Within LAK on r²SCAN geometries, an O atom (bonded to 3 Ga; 3.36 Å from the defect) at an O vacancy (charge +2; the missing O was bonded to 3 Ga; nearest metals Ga at 1.8 Å, Ga at 1.9 Å, Ga at 2.6 Å, Ga at 3.2 Å and Ga at 3.3 Å) in amorphous gallium zinc oxide with an atomic Ga:Zn ratio of 5:1 (remark: such values missed their lab check; a learned potential made the glass; includes a lasting rearrangement of the glass) is found to have a ¹⁷O quadrupolar coupling constant C_Q of 4.91 MHz.